## ScInAl2O6 (R3, #146)
MACE-MPA-0 (machine-learned potential) results
bulk modulus B_0: 170 GPa